[r2SCAN+rVV10] S-adsorbed TiN(100) (θ = 8.4 S/nm², initially adsorbate-free surface), 0.71 nm² cell (remark: a rebuilt layer, which a real surface needn't reach; the slab may be too thin): broken back-bond count per simulation cell = 12
[r2SCAN+rVV10] initially bare Co(0001), after adsorbing 6.3 H per nm², 0.63 nm² cell: broken back-bond count per simulation cell = 0
[r2SCAN+rVV10] AlN(0001) surface precovered with 3/4 ML NH2 and 1/4 ML NH3 atop Al, with 1.0 HCl per nm² then adsorbed, 1.00 nm² cell (remark: a rebuilt layer, which a real surface needn't reach; the polar slab has an unscreened field): broken back-bond count per simulation cell = 3
[r2SCAN+rVV10] 7.5 Br/nm² adsorbed on the initially bare 4H-SiC (11-20) surface, 1.07 nm² cell: broken back-bond count per simulation cell = 0
[r2SCAN+rVV10] H-capped Ge(100)-(2×1) dimer surface, one H per dimer atom, after F substitution of 6.3 H per square nanometre, 1.28 nm² cell: broken back-bond count per simulation cell = 0
[r2SCAN+rVV10] Cl-substituted a-InGaZnO4 (initially bare, 6.0 O nm⁻² replaced, 2 Cl for each), 1.16 nm² cell (remark: a rebuilt layer, which a real surface needn't reach; one patch of a glass that a learned potential made): broken back-bond count per simulation cell = 5